Computed values

r²SCAN run on TaNaO3 [Amm2, No. 38] (remark: doubtful) finished: m_h* (harmonic average over directions) = 1.589 mₑ
rev-vdW-DF2 run on ordered Sn0.5Ge0.5S0.25Se0.75 [Pm, No. 6], 4 + 4 superlattice finished: m_h* (harmonic average over directions) = 0.242 mₑ
GGA-PBEsol run on ZrPbO3 [P4mm, No. 99] finished: m_h* (harmonic average over directions) = 0.563 mₑ
GGA-PBEsol run on ordered Sc0.5Al0.25Ga0.25N [Cm, No. 8], 1 + 1 superlattice finished: m_h* (harmonic average over directions) = 0.426 mₑ
GGA-PBEsol run on 3R-AgScO2 (remark: doubtful) finished: m_h* (harmonic average over directions) = 0.627 mₑ
GGA-PBE run on ordered Rb0.5K0.5NbO3 [Pma2, No. 28], 2 + 2 superlattice (remark: doubtful) finished: m_h* (harmonic average over directions) = 1.665 mₑ
PBEsol+D3(BJ) run on ordered Al0.5Ga0.5P [P-4m2, No. 115], 2 + 2 superlattice finished: m_h* (harmonic average over directions) = 0.277 mₑ
r²SCAN run on ordered Li3OBr0.5Cl0.5 [P4/mmm, No. 123], 1 + 1 superlattice (remark: doubtful) finished: m_h* (harmonic average over directions) = 1.163 mₑ
r²SCAN run on ScGaAlBP4 [P1], 2 + 2 superlattice finished: m_h* (harmonic average over directions) = 0.768 mₑ
GGA-PBEsol run on BiLiTe2 [I4_1/amd, No. 141] (remark: doubtful: the gap is so narrow that the bands may be inverted) finished: m_h* (harmonic average over directions) = 0.410 mₑ
r²SCAN run on hexagonal GaInO3 [P6_3/mmc, No. 194] finished: m_h* (harmonic average over directions) = 1.605 mₑ
GGA-PBEsol run on RbNbO3 [P4mm] (remark: doubtful) finished: m_h* (harmonic average over directions) = 1.603 mₑ
GGA-PBEsol run on ordered In0.5Ga0.5AlO3 [Pm, No. 6], 2 + 2 superlattice (remark: doubtful) finished: m_h* (harmonic average over directions) = 4.579 mₑ
RPBE run on AlScBi2O6 [R3, No. 146], 1 + 1 superlattice (remark: doubtful) finished: m_h* (harmonic average over directions) = 2.041 mₑ
RPBE run on GaBiSb2Se6 [P1], 1 + 1 superlattice finished: m_h* (harmonic average over directions) = 1.030 mₑ
r²SCAN+rVV10 run on Cs2CdPbBr3Cl3 [R3m], 1 + 1 superlattice finished: m_h* (harmonic average over directions) = 0.577 mₑ
GGA-PBEsol run on ordered Mg0.5Cd0.25Zn0.25Se0.5S0.5 [C2/m, No. 12], 2 + 2 superlattice finished: m_h* (harmonic average over directions) = 0.448 mₑ
revPBE run on WSeS [P-6m2, No. 187], 4 + 4 superlattice finished: m_h* (harmonic average over directions) = 0.786 mₑ
PW91 run on TaYO4 [P2_1, No. 4] finished: m_h* (harmonic average over directions) = 1.868 mₑ
DFT-LDA run on 4H-ZnSe finished: m_h* (harmonic average over directions) = 0.237 mₑ; vs observed: ZnSe (phase not stated): hole mass = 0.6 m_e (300 K, zincblende and wurtzite not distinguished)
PBE+D3 run on Al3PAs2 [I-4m2, No. 119] finished: m_h* (harmonic average over directions) = 0.266 mₑ
GGA-PBEsol run on CuAu-ordered Al0.5Ga0.5N, 1 + 1 superlattice finished: m_h* (harmonic average over directions) = 0.506 mₑ
GGA-PBEsol run on GaInYScN4 [R-3m, No. 166], 2 + 2 superlattice finished: m_h* (harmonic average over directions) = 0.509 mₑ
GGA-PBEsol run on Mg3As2 [Pn-3m, No. 224] finished: m_h* (harmonic average over directions) = 0.492 mₑ
GGA-PBEsol run on rhombohedral AlBiO3 [R3c, No. 161] finished: m_h* (harmonic average over directions) = 1.562 mₑ
revPBE run on SiSe2 [I-42d, No. 122] (remark: doubtful) finished: m_h* (harmonic average over directions) = 0.882 mₑ
rev-vdW-DF2 run on ordered Mo0.5W0.5SSe0.75Te0.25 [Pm, No. 6], 1 + 1 superlattice finished: m_h* (harmonic average over directions) = 0.930 mₑ
GLLB-SC run on cubic perovskite ZrBaO3 (remark: doubtful) finished: m_h* (harmonic average over directions) = 1.321 mₑ
GGA-PBEsol run on GaAlInScO6 [R3, No. 146], 1 + 1 superlattice (remark: doubtful) finished: m_h* (harmonic average over directions) = 2.518 mₑ
DFT-LDA run on MoSeTe [P-6m2, No. 187] finished: m_h* (harmonic average over directions) = 0.771 mₑ
GGA-PBEsol run on ordered RbLiSe0.5S0.5 [P2_1/m, No. 11], 4 + 4 superlattice finished: m_h* (harmonic average over directions) = 1.080 mₑ
r²SCAN run on InMgSiN3 [Cc] finished: m_h* (harmonic average over directions) = 1.018 mₑ